rev-vdW-DF2//r2SCAN+rVV10 gives the reaction Ru(chd)(CO)3 → C9H7O3Ru* + H* (by C-H scission; Ru(chd)(CO)3 = tricarbonyl(1,3-cyclohexadiene)ruthenium) at a full inhibitor layer of butanal (bound by butanal → C4H7O* + ½ H2; 3.8 per nm²), less one molecule per cell, on Ru (0001), bare (A = 1.57 nm² per cell) (remark: not checked against measurements; an unconfirmed saddle; the inhibitors move aside, over an unknown barrier) a transition-state energy (relative to the separated reactants) of 0.09 eV, an activation barrier (from the adsorbed state) of 0.59 eV and a shift of the transition-state energy by the inhibitor (inhibited less uninhibited surface, each at its best site) of 2.50 eV.
HSE06 gives an O vacancy near the interface of amorphous HfO2 on amorphous In3GaZn2O8 (6.4 Å into the amorphous In3GaZn2O8 from interface 1, at a site bonded to 1 Ga + 2 In + 1 Zn) (remark: one site in one model; shallow levels aren't counted; a lower structure may be missing) a stable charge across the gap of amorphous In3GaZn2O8 of 2 e.
LDA on rescaled PBEsol geometries predicts that the step (edge ∥ [010]) on the (100) surface (Al termination) of ruthenium aluminide (RuAl) in Pm3̄m (vicinal (301), terrace width = 8.9 Å, step height = 1 layer, unreconstructed, minimum-energy edge termination (PBEsol, midpoint μ), CN_min = 6 (Al), Al excess vs bulk + terraces = 0.5 atoms/period) (remark: the same calculation in r2SCAN+rVV10 missed its lab check) has a step formation energy per period (chemical potentials midway between the pure elements' limits) of 946 meV, a step formation energy per length (chemical potentials midway between the pure elements' limits) of 319.5 meV/Å, a step formation energy per period (Ru-rich, at pure Ru's chemical potential) of 1260 meV and a step formation energy per period (Al-rich, at pure Al's chemical potential) of 632 meV.
HSE06 gives copper replacing yttrium (Cu_Y) in cubic yttria in Ia3̄ (lowest-energy structure taken separately for each charge) (remark: its two charges lie on unlike sites or axes; not checked against measurements) a transition level above valence band (0/-1) of 1.47 eV, a pressure coefficient of the transition level's height above the valence band (0/-1) of 61 meV/GPa and a pressure coefficient of the transition level's depth below the conduction band (0/-1) of -32 meV/GPa.
r2SCAN+rVV10 predicts that perovskite SrTiO3 ((111) film clamped to the lattice of SrIrO3, space group Cc, pseudocubic axes a ≤ b ≤ c) (remark: not checked against measurements) has a lattice constant a of 3.913 Å, a lattice constant b of 3.916 Å, a lattice constant c of 3.916 Å, a volume per formula unit of 59.99 Å³, a mean bond angle at the anions that join octahedra of 173.0 degrees and a largest deviation of a cell angle from 90° of 0.6 degrees.
DD-PBE0 on HSE06 geometries predicts that Mg on In's site next to a vacancy of In in bixbyite In2O3 in Ia-3 (charge 0, spin 1, on the In site with 6 O at a mean 2.18 Å and the In site with 6 O at a mean 2.19 Å, about C1 symmetry, nucleus: O with 1 O at 1.21 Å, with the most spin) has an isotropic ¹⁷O hyperfine coupling a of -38.5 MHz, an axial ¹⁷O hyperfine coupling b (A∥ = a + 2b) of 44.8 MHz, a quadrupole coupling eQVzz/h of ¹⁷O of -9.02 MHz and a net spin on the atom (in its Voronoi cell) of 0.954 electrons.
r2SCAN+rVV10 gives the reaction Si-O + HCl → Si-Cl + H-O of one molecule with one Si-O bond in amorphous SiO2 with one OH group to six Si (modelled as Si36O75H6) (at one 1.61 Å bond picked for a low product, with the attacked Si bonded to 4 O, and the leaving O to 2 Si at an angle of 141° to the bond) (remark: this method missed its lab check on reaction energies; the glass is a bond-switching model) a reaction energy (from the free gas and the empty glass, negative if favourable) of -0.24 eV.
r2SCAN predicts that germanium replacing zirconium (Ge_Zr) in HZO (HfZrO₄) in P1̄ (atomically ordered alloy) has a distance from the Ge atom to its nearest neighbour, O (charge +2) of 1.85 Å, a displacement of the Ge atom from the lattice site (charge +2) of 0.45 Å, a distance from the Ge atom to its nearest neighbour, O (charge +1) of 1.86 Å, a displacement of the Ge atom from the lattice site (charge +1) of 0.35 Å, a distance from the Ge atom to its nearest neighbour, O (charge 0) of 1.87 Å and a displacement of the Ge atom from the lattice site (charge 0) of 0.22 Å.
PBEsol predicts that cleavage through a sheet of Si on Co sites in the (0001) plane of Co in P63/mmc (4.78 Si per nm² or 1 per 4 primitive cells of the plane, neutral cell, cut between atomic planes 1.98 Å apart) (remark: not checked against measurements) has a change in the rigid work of separation per Si atom (from the pure crystal's) of -0.54 eV, a peak traction (in rigid separation) of 34.5 GPa and a relative change in the peak traction (from the pure crystal's) of -4.9 %.
ωB97M-V without VV10//ωB97X-D3(BJ) predicts that gaseous V(NMe2)2 (name: bis(dimethylamido)vanadium) has a dipole moment of 1.27 D.
r2SCAN+rVV10 gives La/Nb co-substituted Pca2₁ HfO₂ (La on 6.25% of cation sites, Nb on 6.25% of cation sites) ((001) epitaxial film, +2% biaxial strain, alloy modeled by one Hf₂₈La₂Nb₂O₆₄ SQS) a density of 9.685 g/cm³ and an effective polar phonon frequency of 268 cm-1.
r2SCAN on r2SCAN+rVV10 geometries predicts that reacted HCOOH (turned into C2H5O2 (with CH3 from the slab, on Si)) on amorphous SiO₂ with 4.1 Si-CH₃ groups/nm² (θ = 0.69 nm⁻²) (remark: one small patch, and a learned potential made the glass; other products may be lower) has a shift of the vacuum level by the adsorbate (relative to the adsorbate-free surface) of -0.12 eV.
LAK on r2SCAN geometries predicts that a Ga atom (bonded to 6 O; 3.93 Å from the defect) at interstitial H (charge -1; as a hydroxyl; nearest metals Ga at 2.5 Å, In at 2.6 Å, Ga at 2.6 Å, In at 2.8 Å and Ga at 2.9 Å) in amorphous ternary oxide containing indium and gallium in a mole ratio of 1 to 2 (remark: such values missed their lab check; a learned potential made the glass; metals trap two of the electrons, and in HSE06 such forms are almost never as stable as charge +1; includes a lasting rearrangement of the glass) has a quadrupole coupling C_Q of ⁷¹Ga of 9.0 MHz.
r2SCAN-D4//PBE0-D3(BJ) predicts that the gas-phase reaction TeClBr → TeCl + Br (remark: spin-orbit coupling is treated only roughly) has a bond dissociation enthalpy at 298 K of 207.4 kJ/mol.
r2SCAN predicts that a Ga atom (bonded to 4 O; 3.24 Å from the defect) at an O vacancy holding two H (charge 0; as two H on metals; the missing O was bonded to 1 In, 1 Ga and 1 Zn; nearest metals Ga at 1.7 Å, Zn at 1.8 Å, In at 2.7 Å, Zn at 2.8 Å and In at 3.5 Å) in low-density non-crystalline InGaZnO₄ (mass density 5.24 g/cm³) (remark: such values missed their lab check; a learned potential made the glass; the sign means little, as η is near 1) has a quadrupole coupling C_Q of ⁷¹Ga of -11.4 MHz and a field-gradient asymmetry η of 0.94.
PBEsol predicts that aluminum atoms randomly occupying tungsten lattice sites in tungsten (W) in Im3̄m (3.0 for every 100 atomic sites of the perfect crystal) has a typical distance from Al to the nearest Al of 5.34 Å, a typical distance from Al to the nearest W of 2.74 Å and a typical distance from W to the nearest W of 2.70 Å.
r2SCAN+rVV10 predicts that TiO₂ in the rutile structure with Ga on 2 of the Ti sites and 1 O site left vacant in 8 formula units (most energetically favorable configuration examined, (001) film with 0% biaxial misfit strain, symmetry Cm, ideal rutile parent-cell axes a ≤ b) (remark: not checked against measurements; functionals disagree on whether it's polar; undoped rutile TiO2 comes out much too soft; includes local shifts around the defects) has a mean polar displacement of Ti along a of 0.060 Å, a mean polar displacement of Ti along b of 0.060 Å, a mean polar displacement of Ti along c of 0.068 Å and an ionic polarization from formal charges of 11.9 μC/cm².
r2SCAN+rVV10//rev-vdW-DF2 gives the reaction cyclo[CH(SiI2)CHCHCHCH]* → cyclo[CH(SiI)CHCHCHCH]* + I* on Si-terminated CoSi2(111) (remark: the same calculation in rev-vdW-DF2 missed its lab check; the saddle has no imaginary mode on a rigid slab) an activation barrier from the adsorbed reactant of 0.09 eV.
ωB97M-V/SMD//B3LYP-D4 gives the first intermediate in the aqueous cleavage of the Ge-O bond of Ge(OH)2F-OSiH3 (a cluster model of SiGe's oxide) by F⁻ (3 further explicit waters, etchant at 1 mol/L, associative path; at this point: adduct) a Ge-O Wiberg bond order (bond to the leaving group) of 0.70, an intrinsic atomic orbital charge on the central Ge of 1.80 e and an intrinsic atomic orbital charge on the leaving O of -0.98 e.
HISS + one-dimensional multiphonon theory with HSE06 coupling predicts that osmium replacing zirconium (Os_Zr) in baddeleyite (zirconium dioxide) (overall spin moment 2 μB when the defect charge is +2, 3 μB when it is +1) (remark: a lower electronic state was found; the carrier changes its orbital on the way; the host also self-traps holes; from an extrapolated curve; such values missed their lab check badly, and real capture can be far faster) has a direct multiphonon capture cross-section at 300 K (hole capture at charge +1) of 1.1e-17 cm².
r2SCAN gives theta-tantalum nitride (remark: not checked against measurements) a Fermi surface area summed over both spins of 1.28 Å⁻², a mean Fermi velocity of 4.46 ×10⁵ m/s and a density of states at the Fermi level of 0.0272 states/(eV atom).
ωB97M-V//ωB97X-D3(BJ) gives gaseous ZrOF (name: fluorooxozirconium) (remark: not checked against measurements) a vertical ionization energy of 7.20 eV, an adiabatic ionization energy of 7.10 eV, a vertical electron affinity of 1.44 eV, an adiabatic electron affinity of 1.48 eV and an anion vertical detachment energy of 1.52 eV.
LAK ΔSCF on r2SCAN geometries gives an O atom (neighbours Zn at 1.88 Å (which has 3 O), Ga at 1.97 Å (4 O), Zn at 2.04 Å (4 O), Zn at 2.07 Å (4 O); 2.38 Å from the defect) at an O vacancy (charge +2; the missing O was bonded to 1 Ga and 3 Zn; nearest metals Ga at 2.1 Å, Zn at 2.4 Å, Zn at 2.4 Å, Zn at 2.6 Å and Zn at 2.9 Å) in amorphous In-Ga-Zn oxide (In:Ga:Zn = 1:3:6) (remark: not checked against measurements; a learned potential made the glass; includes a lasting rearrangement of the glass; without the cell's charged background, about 0.2 eV higher per unit of positive charge) a core-level O 1s binding-energy shift (relative to its element's mean in the defect-free film) of 0.70 eV.
r2SCAN + a Boltzmann size-effect model gives calcium nickel phosphide (CaNi₂P₂) in I4/mmm (monocrystalline with (100) top facet, current flow in the plane of that facet and normal to [010], zero surface specularity) (remark: not checked against measurements; its bulk resistivity comes from a calculation that missed its lab check) a square-wire resistivity at 295 K (5 nm wide) of 27.1 μΩ cm, a square-wire resistivity at 295 K (10 nm wide) of 18.0 μΩ cm and a square-wire resistivity at 295 K (20 nm wide) of 13.4 μΩ cm.